Simulation summary

Ru2Si (Pnma, orthorhombic), Si excess of 0.2 at.% by r2SCAN + dilute-defect thermodynamics (remark: this method missed its lab check on diffusion in compounds) -> effective activation energy for diffusion via Ru vacancies along the b axis at 300 °C (formation + migration) 2.64 eV, effective activation energy for diffusion via Si vacancies along the b axis at 300 °C (formation + migration) 5.00 eV, Ea^eff (Ru_i, b axis, 300 °C), formation + migration 4.92 eV